Calculated properties

optB88-vdW on rev-vdW-DF2 geometries gives an ordered monolayer of the alcohol C8H18O (R-OH → RO* + H*, R = octyl, H* on a surface anion) on bare m-ZrO$_{2}$(-111) surface (remark: this kind of calculation missed its lab check; at one density or more, protons moved, so the layer isn't quite the equation's product) a grafting density that minimizes the energy per molecule (candidates 2.25 and 4.51) of 2.25 molecules/nm².